Calculated properties

compound; space group; system; method; remark; result; measured
beta-WB; Cmcm, No. 63; -; PBE; -; E_f -0.36 eV/atom; WB (tetragonal, I41/amd): formation enthalpy -71.1 kJ/mol, or -0.368 eV/atom (298 K)
AlB2P2As; P3m1; (11-20) surface, 5.2 Å film; PBE; -; work function 5.25 eV; -
Na2O; Fm-3m; (111) surface, 16.0 Å film; PBEsol; -; γ_surf 0.37 J/m2; -
D019 Mg₀.₂₅Cd₀.₇₅; -; Pb-on-Cd substitution, substituted fraction x = 1/18; PBE; -; substitution energy 0.38 eV; -
ordered Ga₀.₄Al₀.₆As₀.₆Sb₀.₄; P1, No. 1; neutral Al-on-Sb antisite defect (next to 3 Al and 1 Ga), supercell size: 30 atoms, reference: pure elements; PBE; doubtful: it includes the strain energy of another functional's geometry; formation enthalpy 1.76 eV; -
YAlIn2N4; Cmmm; -; HSE06; doubtful: it includes the strain energy of another functional's geometry; mixing enthalpy with respect to Cmmm YAl₃N₄ and Cmmm YIn₃N₄ 34.80 meV per atom; -
PtPdCo₂(110) surface; Pmmm, No. 47; 4.4-Å-thick slab; PBE; -; "N(E) within ~0.2 eV of E_F 1.334 states/eV per atom; near-E_F spin polarization -75.07 %; maximum local spin moment 2.048 μ_B"; -
AlB₂P₃(110) surface; Cmc2₁, No. 36; 5.2-Å-thick slab; r2SCAN+D4; -; E_vac − E_VBM 5.67 eV; -
gamma-TiCu; P4/nmm; (100) surface, 6.2 Å film; WC; -; density of states at the Fermi energy 1.010 states/eV per atom; -
ordered In₀.₅Ga₀.₅P₀.₅Sb₀.₅; R3m, No. 160; neutral Ga vacancy, supercell size: 28 atoms, reference: pure elements; PET-OMAD-S (machine-learned potential); -; formation enthalpy 0.29 eV; -
BeGePAs; R3m, No. 160; -; PBEsol; -; "lattice parameter a 3.752 Å; length of lattice vector c 18.17 Å"; -
Ta2AsP; -; (010) film, about 8 Å thick ({100} on the underlying tetragonal axes), with Ge for the outermost As; LDA; -; N(E) within ~0.2 eV of E_F 0.629 states/eV per atom; -
InGa2As3; P21; Ge substituting for Ga (site 1 of 2), 1 in 8; PBE+D3; doubtful: it includes the strain energy of another functional's geometry; substitution energy 1.02 eV; -
rhombohedral BN; -; -; rev-vdW-DF2; -; hole effective mass m_h* harmonically averaged over directions 0.925 m_0; -
TaMoS2Se2; P3m1; Cl substituting for Se (next to 3 Mo), 1 in 8; rev-vdW-DF2; -; N(E) within ~0.4 eV of E_F 0.496 states/eV per atom; -
ordered AlAs₀.₅Sb₀.₅(100) surface; P4̄m2, No. 115; 10.6-Å-thick slab; PBE; -; γ_surf 0.59 J/m2; -
ZrVS2Se2; Pm; sheet, 2 layers; vdW-DF2; -; "N(E) within ~0.2 eV of E_F 0.456 states/eV per atom; near-E_F spin polarization 82.53 %; maximum local spin moment 1.307 μ_B"; -
ordered Sb₂Se₀.₅Te₂.₅(010) surface; C2/m, No. 12; 4.2-Å-thick slab; MS2; -; CBM depth below vacuum 3.66 eV; -
Mg₂AsI(112̄0) surface; R3m, No. 160; 8.9-Å-thick slab; HSE06@PBE; -; calculated band gap 2.03 eV; -
ZrO2; P42/nmc; (100) surface, 5.4 Å film; LDA; -; CBM depth below vacuum 2.73 eV; ZrO2 (phase not stated): electron affinity 2.07 eV
ordered NbSe₁.₇₅Te₀.₂₅; P3m1, No. 156; -; PBE+D3(BJ); -; "lattice parameter a 3.447 Å; length of lattice vector c 24.81 Å"; -
Cd3Hg2S3Se2; R3m; -; r2SCAN; -; "lattice parameter a 4.242 Å; length of lattice vector c 51.97 Å; mass per unit volume 6.105 g/cm^3; mean NN distance 2.574 Å; minimum interatomic distance 2.542 Å"; -
Si₅C₃Ge₂; Cm, No. 8; neutral Ge-on-Si antisite defect (site 3 of 3), supercell size: 30 atoms, reference: pure elements; r2SCAN; doubtful: it includes the strain energy of another functional's geometry; formation enthalpy 0.74 eV; -
Si₂N₂O; Cmc2₁, No. 36; B-on-Si substitution, substituted fraction x = 1/12; PBE; -; "lattice parameter a 8.894 Å; b-axis lattice constant 5.491 Å; length of lattice vector c 4.861 Å; mean distance between the dopant and its 4 nearest neighbours 1.563 Å; ΔV_atom/V_atom -2.518 %"; -